Calculations on diffusion of the pair of substitutional S and a vacancy on Ni sites along the (111) twin boundary in MnP-type NiSi with PBEsol (remark: not checked against measurements) yield a defect segregation energy, E_seg, from the NiSi bulk to the boundary (negative for attraction) of -1.37 eV.